Compound & System & Theory & Remark & Result \\
\hline
bare α-Al2O3(0001) & C atom (bonded to 3 H and Al, and to Al of the surface) of intact adsorbed AlMeCl2, coverage 0.73 per nm² & HSE06 ΔSCF on r2SCAN+rVV10 geometries & not checked against measurements & core-level C 1s binding-energy shift (relative to C bonded to 3 H and Al in gaseous AlMeCl2) -0.84 eV \\
Sb on Ti's site in amorphous Ti47N33O20 & mean over sites & PBEsol on r2SCAN geometries & not checked against measurements; a learned potential made the glass & E_f of the substitutional defect relative to bulk Sb and bulk Ti 5.80 eV \\
YF3(010) + 1 YF3 unit & reaction Y* + F* + Sn(acac)2(g) → Y(acac)* + SnF(acac)(g) at the added Y atom (originally bonded to 6 F), 1.66 nm² cell & rev-vdW-DF2//r2SCAN+rVV10 & not checked against measurements & energy change on ligand uptake -0.59 eV \\
free-standing brookite TiO2(010) slab with 6 cation layers & indexed on a 9.2 × 5.4 × 5.1 Å cell, with 5 H2O taken up on each face per 47 Å² cell & PBEsol on r2SCAN+rVV10 geometries & not checked against measurements; these methods wrongly put other TiO2 phases below rutile & excess energy over bulk rutile (space group P42/mnm) and isolated H2O at 0 K -204.6 meV per cation; relative energy of the corresponding bulk phase (bulk rutile, P42/mnm, taken as zero) -41.9 meV per cation \\
a-InGaZnO4 model prepared by cooling at 3 K/ps & Ga atom (neighbours O at 1.81, 1.93, 1.99 and 2.32 Å; H at 1.68 Å; nearest metal Zn at 3.10 Å; 1.68 Å from the defect) at an O vacancy holding one H (charge 0; as H on metal; the missing O was bonded to 3 Ga; nearest metals Ga at 1.7 Å, Ga at 1.9 Å, Ga at 2.2 Å, Ga at 3.0 Å and Zn at 3.4 Å) & DFT-r2SCAN & a learned potential made the glass; this form is never the stable one in HSE06 & Ns↑ − Ns↓ in the atom's PAW sphere 0.025 electrons; np↑ − np↓ within the atomic PAW sphere 0.040 electrons; atomic d spin population ρd within the PAW radius 0.009 electrons \\
splitting of adsorbed CoH(PF3)4 into adsorbed Co(PF3)4 and one hydrogen adatom on Si-terminated CoSi2(111) with silicon predeposited at an areal density of 6.1 atoms/nm² & 1.49 nm² cell & optB88-vdW//rev-vdW-DF2 & the same calculation in rev-vdW-DF2 missed its lab check on clean surfaces' barriers; the barrier may be too low, as DFT didn't follow the whole path & forward barrier Ea,fwd, referenced to the adsorbed reactant 0.39 eV; energy of the activated complex relative to the reactant in the gas phase -0.52 eV \\
Ga-Zn-O in the amorphous phase (Ga:Zn at. ratio 1:5) & O atom (neighbours Zn at 1.94 Å (which has 4 O), Zn at 1.97 Å (4 O), Zn at 1.98 Å (4 O), Zn at 2.05 Å (3 O); 2.85 Å from the defect) at an O vacancy (charge 0; the missing O was bonded to 4 Zn; nearest metals Zn at 1.3 Å, Zn at 1.7 Å, Zn at 1.8 Å, Zn at 2.9 Å and Zn at 3.5 Å) & DFT-r2SCAN & not checked against measurements; a learned potential made the glass; with the core hole its sign may differ & initial-state chemical shift of the O 1s binding energy from its mean in the defect-free film -0.33 eV; initial-state oxygen 1s core-electron binding energy minus that of the same atom without the defect -0.39 eV \\
gas-phase ion-pair formation e⁻ + Ru(NH2)(hfac)(CO)2 → Ru(NH2)(hfac)(CO)⁻ + CO⁺ + e⁻ & hfac: hexafluoroacetylacetonato & ωB97M-V//ωB97X-D3(BJ) & not checked against measurements & minimum energy thermochemically required for the reaction at 0 K 13.24 eV \\